Calculated properties

Formula  Symmetry  System  Functional  CBM depth below vacuum [eV]
Pb2RuBiO6  -  (001) film, about 8 Å thick (on the ordered crystal's own axes), with Sr for the outermost Pb  GGA-PBEsol  2.90
orthorhombic MgZn2Se2Te(100) surface  Imm2, no. 44  film 6.2 angstroms in thickness  HSE06  3.17
orthorhombic BiGaO3(001) surface  Pcca, no. 54  film 5.0 angstroms in thickness  HSE06  2.30
orthorhombic MgCu2SiS2Se2(110) surface  Fmm2, no. 42  film 5.5 angstroms in thickness  GGA-PBEsol  4.37